Simulation summary

Compound, System, Functional, Remark, Phonon thermal conductivity at 300 K with the defect's mass mismatch but unchanged force constants [W m-1 K-1]
3C-silicon carbide, "iodine-for-carbon substitution, 1×10²⁰ cm⁻³ of defects in the +3 charge state, neglecting phonon-carrier scattering", HSE06 (partly with r2SCAN force constants) + T-matrix and Boltzmann transport, "the same calculation in r2SCAN missed its lab check on dopants that give free carriers; may not be converged in the phonon mesh; from a small supercell, whose images affect the defect strongly", 194